RhIrSe$_3$ (rhodium iridium selenide) [R-3], shells: Se 4p
functional: PBEsol-1/2 on Se 4p
E$_g$^dir − E$_g$ (PBEsol-1/2, Se 4p): 0.16 eV